DFT results

15R-zinc sulphide by EV93 -> theoretical direct band gap 2.917 eV; vs experimental value: ZnS (zincblende, F-43m): band gap 3.54 eV (300 K, direct)
Sc2TeS (P63/mmc), -2.4% biaxial strain in the (0001) plane by MACE-MPA-0 (machine-learned potential) -> V/N 20.6 A^3/atom
B2PAs (P-4m2), +1.5% biaxial strain in the (100) plane, other dimensions held by DFT-HSE06 -> theoretical direct band gap 1.915 eV, energy difference ΔE with respect to the unstrained lattice 7.346 meV atom⁻¹, average in-plane stress (tensile positive) 6.066 GPa
copper germanium sulfide (Cu2GeS3) (Imm2) by WC -> average DOS within approximately ±0.2 eV of the Fermi level 0.104 states/eV per atom
Ba2MoZnN (P4/mmm) by SevenNet-l3i5 (machine-learned potential) -> V/N 25.2 A^3/atom
SrHfIrAl (F-43m) by B3PW91 -> theoretical bandgap energy 1.60 eV
Hf4RhCu (P4/mmm) by DFT-PBEsol -> incompressibility 144 GPa
RbLi2Bi (Pmmn) by SCAN -> theoretical bandgap energy 0.55 eV
Nb2Mn3Sn (R-3m), in the Nb2Mn3Ge lattice by HISS -> total magnetic moment per atom 2.02 Bohr magnetons per atom
Mn6AlGa2Si3 (Immm) by MACE-MPA-0 (machine-learned potential) -> ΔHf -0.23 eV/atom
V5Ge (Cmmm), in the V5Sn lattice by DFT-r2SCAN -> frequency of the lowest Γ-point optical mode (negative values denote imaginary frequencies) 102.3 cm⁻¹
Ti3TaIn2C2 (P3m1) by OFR2 -> ΔHf -0.74 eV/atom
Cs3LiMoWO8 (P3m1) by DFT-r2SCAN -> electron effective mass 2.79 m₀
Ti4Mo (R-3m) by DFT-PBEsol -> ρ(300 K) 67.5 uOhm cm; vs experimental value: Ti0.8Mo0.2 (alloy, Im-3m): resistivity 118 μΩ cm (298 K)
Al2B3N5 (I-4m2), under biaxial strain of +2% in the (100) plane by HSE06+BSE -> EB of the lowest-lying direct exciton 0.358 eV, index of refraction n at a wavelength of 589 nm accounting for electron-hole attraction 2.128
TaMoRu3Ag3 (P-6m2) by DFT-r2SCAN -> average DOS within approximately ±0.2 eV of the Fermi level 0.785 states/eV per atom